Computed values

- YPd₁₄Bi in P4/mmm, no. 123: r2SCAN imaginary dielectric function ε2 (interband only) at 3 eV 12, imaginary dielectric function ε2 (interband only) at 5 eV 6.0
- Sc5Ru4Au in P4/mmm: r2SCAN total DOS at the Fermi energy calculated with SOC 0.50 per eV per atom
- La3GaO in P4/mmm: r2SCAN elastic tensor component C11 79.8 GPa, elastic tensor component C12 55.8 GPa, elastic tensor component C13 49.0 GPa, elastic tensor component C33 59.1 GPa, elastic tensor component C44 40.1 GPa, elastic tensor component C66 21.2 GPa
- LaCr3(BO3)4 in R32: r²SCAN+U effective mass of holes in the a–b plane 3.8 mₑ, hole eff. mass (c direction) 3.5 mₑ